DFT results

Crystal	Space group	Case	Theory	Distance of the struck atom from its site (at 3.67 fs) [Å]	Distance of the struck atom from its site (at 4.92 fs) [Å]	Distance of the struck atom from its site (at 7.47 fs) [Å]	Distance of the struck atom from its site (at 11.6 fs) [Å]	Distance of the struck atom from its site (at 16.24 fs) [Å]	Distance of the struck atom from its site (at 24.18 fs) [Å]
aluminium antimonide	No. 216	Al PKA, struck atom bonded to 4 Sb, 11.9 eV transferred, single event, 144 atoms per cell, 0 K, initial momentum ~3° off [110] and 38° off the direction to a bonded atom, Al lying 4.4 Å downrange at a lateral offset of 0.2 Å	r2SCAN molecular dynamics	0.34	0.45	0.67	1.00	1.32	1.81